Computed values

Within PBE0@PBE, a (11-20)-oriented surface of ordered Mg0.5Zn0.5O (R3m) (9.8 Å thin film) is found to have an EA of 3.12 eV.

A (0001)-oriented surface of beta-silicon nitride (4.4 Å thin film) was studied in DFT-PBE, where its EA equals 4.59 eV. Measurements on Si3N4 (amorphous) find an electron affinity of 2.1 eV.